- fluorinated β-Ga2O3(010), with 11.6 F per nm², ligand transfer F* + AlCl(CH3)2 → Cl* + AlF(CH3)2, which hands Cl to a top Ga atom (originally bonded to 3 F and 2 O; already with 2 Cl in place of as many F), 1.37 nm² cell: r²SCAN+rVV10 (remark: this method missed its lab check on barriers; a higher saddle may lie on the way; other bonds change too; the ligand ends on another atom; the surface is metastable, as it has a lower form) overall activation barrier including product desorption (maximum energy increase from any state to a subsequent one) 1.62 eV
- amorphous SiO2 with 4.1 OH/nm², MoO2Cl2 adsorbed on a full inhibitor layer of butanoic acid (bound by nPrCOOH + OH* → C4H7O2* + H2O; 3.4 per nm²), less one molecule per cell,, surface cell area 1.45 nm², p = 10 Pa: transition-state theory on HSE06-D3(BJ)//r²SCAN+rVV10 (remark: not checked against measurements; one patch of a glass that a learned potential made; the slab has a lower form; with estimated vibrations) base-10 logarithm of the equilibrium fractional coverage of the intact adsorbate at 400 °C, without reactions -8.0